Simulation summary

Task: estimate the DFT-HSE06 result for Al on Mg's site in MgSn(BO3)2 [R-3].
Answer: (-/+) level relative to the valence band maximum 4.98 eV and (-/+) level's depth below the conduction band minimum 0.86 eV